First-principles data

* ion-pair process e⁻ + Fe(CO)₄(N₂) → [Fe(CO)₃(N₂)]⁻ + [CO]⁺ + e⁻ (gas phase): B2GP-PLYP-D3(BJ)//ωB97X-D3(BJ) (remark: not checked against measurements; the double hybrid and the other functionals disagree; spin-contaminated) thermodynamic threshold energy at 0 K 15.64 eV